DFT results

gaseous AsO2, name: arsenic dioxide / ωB97M-V without VV10//ωB97X-D3(BJ) / dipole moment 2.26 D
gas-phase reaction Al(N(CH3)2)3 → Al(CH3NCH2)(N(CH3)2)2 + H / PBE0-D3(BJ) (remark: not checked against measurements) / reaction enthalpy at 298 K 362.6 kJ/mol / reaction entropy at 298 K and 1 bar 139 J/(mol K)
C3H2O4(2−) (solvent: water), singlet; ligand, in any protonation state: malonate / ωB97M-V/SMD//B3LYP-D4 with no outer waters / HOMO energy -9.178 eV / LUMO energy (may be a diffuse state) 1.145 eV / continuum solvation energy -908.0 kJ/mol / dipole moment (about the center of mass) 4.65 D
a 3-atom W cluster on bare α-Al2O3(0001), unreacted with the surface / DFT-PBEsol (remark: the same calculation in r2SCAN+rVV10 missed its lab check; the flat form isn't level) / energy of the heaped or upright form less the flat-lying form 0.36 eV
the reaction 179/14 Ni2Si(s) + Ni(dmap)2(g) → 6/7 Ni31Si12(s) + 1/2 Si3N4(s) + SiO2(s) + 4 C(s) + 6 CH4(g), dmap: 1-dimethylamino-2-propoxide / optB88-vdW//rev-vdW-DF2 (remark: this method missed its lab check, putting depositions too far uphill) / electronic reaction energy -10.15 eV / reaction free energy with each gas at 1 bar (200 °C) -13.87 eV / reaction free energy with each gas at 1 bar (300 °C) -14.53 eV / reaction free energy with each gas at 1 bar (400 °C) -15.18 eV
CH3C(CH3)NH* on N/Ti-terminated TiN(100) / r2SCAN+rVV10//rev-vdW-DF2 (remark: the same calculation in rev-vdW-DF2 missed its lab check on binding energies) / harmonic free energy of adsorption at 10 Pa (200 °C) 0.13 eV / harmonic free energy of adsorption at 10 Pa (300 °C) 0.38 eV / harmonic free energy of adsorption at 10 Pa (400 °C) 0.63 eV
scission of surface-bound (CH3)2NNH2 into surface-bound N(CH3)2 and NH2 on Rh(111) predosed with N to 6.0 atoms/nm², 1.01 nm² surface supercell / rev-vdW-DF2 (remark: not checked against measurements; the layer has a lower arrangement that the search missed) / reaction energy (each species adsorbed separately) -0.35 eV
splitting of cyclo[CH(SiCl2)CHCHCHCH]* into cyclopentadienyl* and SiCl2* on C54-type TiSi2(111) with Si termination / RPBE//rev-vdW-DF2 / activation barrier from the adsorbed reactant 0.49 eV
Th at the fcc Ir Σ9 (114)[1-10] symmetric tilt GB, Γ = 1/1.25 atoms/nm² / DFT-PBEsol (remark: only its sign in r2SCAN was checked against measurements; the parted cell's thin grains changed as it relaxed) / Rice-Wang change in the work of separation per solute atom (negative if embrittling) (solute left where the cleavage finds it) -1.03 eV
gaseous MoO2F, 10 Pa in 100 Pa of N2 / unimolecular rate theory on r2SCAN-D4//PBE0-D3(BJ) (remark: the same calculation in ωB97M-V missed its lab check on main-group rates) / log10 of an upper bound on the total one-step unimolecular decomposition rate in s⁻¹ (100 °C) -66.2 / log10 of an upper bound on the total one-step unimolecular decomposition rate in s⁻¹ (200 °C) -49.5 / log10 of an upper bound on the total one-step unimolecular decomposition rate in s⁻¹ (300 °C) -38.6 / log10 of an upper bound on the total one-step unimolecular decomposition rate in s⁻¹ (400 °C) -31.0
wurtzite aluminum nitride, N-site As (As(N)), +2 charge state with 2 unpaired e⁻ / HSE06 (partly with r2SCAN force constants) + T-matrix (remark: not checked against measurements; the defect's scattering is probably a little low; a weak resonance can come from the cell's size; leaves out scattering by the defect's spin or reorientation; rough, as its electronic state depends on the k-points) / resonant phonon-scattering frequency 2.7 THz
isolated system of one neutral neon atom and one neutral mercury atom, zero of energy at infinitely separated atoms, lowest electronic state obtained / scalar-relativistic LDA (remark: not checked against measurements) / interaction energy (2 Å apart) 1.546 eV / interaction energy (2.2 Å apart) 0.666 eV / interaction energy (2.4 Å apart) 0.263 eV / interaction energy (2.6 Å apart) 0.081 eV / interaction energy (2.8 Å apart) 0.003 eV / interaction energy (3 Å apart) -0.025 eV